{"compound": "Ge(111), with one H on each top Ge atom", "system": "etch step (*Ge)3GeH + H2O(g) → (*Ge)3Ge(OH) + H2(g) (H2O replacing H), 1.25 nm² cell", "method": "r2SCAN+rVV10", "r(Ge–O) (newly formed bond, product) [angstrom]": 1.81}